{"formula": "C8H16Br4S4Sn", "sg": "Cmcm", "xc": "r2SCAN+rVV10", "bulk modulus B_0 [GPa]": 15}
{"formula": "CoCrGaO4", "sg": "P4122", "xc": "r2SCAN+U", "bulk modulus B_0 [GPa]": 194}
{"formula": "Cr2O5", "sg": "P212121", "xc": "r2SCAN+U", "bulk modulus B_0 [GPa]": 46}
{"formula": "Ca2NiVO6", "sg": "P21/m", "xc": "r2SCAN+U", "bulk modulus B_0 [GPa]": 168}
{"formula": "CoPtSi4", "sg": "P4/mmm", "xc": "r2SCAN", "bulk modulus B_0 [GPa]": 179}
{"formula": "CrO7P2Zn", "sg": "P-1", "xc": "r2SCAN+U", "bulk modulus B_0 [GPa]": 122}
{"formula": "Al5Cu7Zr", "sg": "Imm2", "xc": "r2SCAN", "bulk modulus B_0 [GPa]": 141}
{"formula": "AgAlP2S6", "sg": "C2", "xc": "r2SCAN+rVV10", "bulk modulus B_0 [GPa]": 36}
{"formula": "Y3Rh8Bi", "sg": "R3m", "xc": "r2SCAN", "bulk modulus B_0 [GPa]": 163}
{"formula": "Au6Ba12Rh", "sg": "R-3", "xc": "r2SCAN", "bulk modulus B_0 [GPa]": 21}
{"formula": "Pd2PtY", "sg": "P4/mmm", "xc": "r2SCAN", "bulk modulus B_0 [GPa]": 152}
{"formula": "O2Th", "sg": "Pnma", "experiment": "O2Th (Fm-3m): bulk modulus = 195.3 GPa", "xc": "r2SCAN", "bulk modulus B_0 [GPa]": 170}
{"formula": "Pd2SeTe2", "sg": "P21/m", "xc": "r2SCAN", "bulk modulus B_0 [GPa]": 67}
{"formula": "AlSr3", "sg": "P4/mmm", "xc": "r2SCAN", "bulk modulus B_0 [GPa]": 18}
{"formula": "Mg2Sr2Zn", "sg": "C2/c", "xc": "r2SCAN", "bulk modulus B_0 [GPa]": 25}
{"formula": "Al16Rh7Sc6", "sg": "Fm-3m", "xc": "r2SCAN", "bulk modulus B_0 [GPa]": 139}